DFT results

Crystal & Space group & Functional & Result \\
\hline
Hf3RhFe2Al3 & #189 & r²SCAN & bulk modulus 162 GPa \\
C18H10F2N2Se4 & #2 & r2SCAN-L & density of states within about 0.4 eV of the Fermi level 0.096 states/eV per atom \\
ordered CdSnS0.5Te1.5 & #99 & LAK & density of states within about 0.2 eV of the Fermi level 0.240 states/eV per atom \\
MnFe2Si & #131 & r²SCAN & formation energy -0.07 eV/atom \\